First-principles data

Ga7AlAs8 [F-43m], As on Al's site, in the growth that favours it most
functional: r2SCAN with HSE06 band edges
remark: further charges may be stable
formation energy at the VBM for charge state +2: 0.38 eV
formation energy at the VBM for charge state +1: 0.75 eV
formation energy at the VBM for charge state 0: 1.58 eV